First-principles data

r2SCAN+rVV10 predicts that Zr(NEtMe)4 adsorbed on Si(111), with one H on each top Si atom (intact molecule, surface coverage 0.65 nm^-2) has a shortest adsorbate-surface H···H contact (non-bonded) of 2.19 Å, a largest Δr(Zr–N) upon adsorption of -0.023 Å and a largest Δr(C–H) upon adsorption of -0.010 Å.